DFT results

- MnCl2 (No. 12): DFT (r2SCAN) largest atomic spin magnetic moment 4.412 μB
- Ru2PbSrO6 (No. 51), 33% unlike-species pairs, Pmma ordering: MACE-MPA-0 (machine-learned potential) ΔHf -1.51 eV per atom
- AlIrTh (No. 189): DFT-PBEsol V/N 20.1 Å³ per atom
- ScGe2SbSe5, isolated sheet, biaxial strain ε∥ = +1.5%: hybrid DFT (HSE06) calculated energy band gap 0.95 eV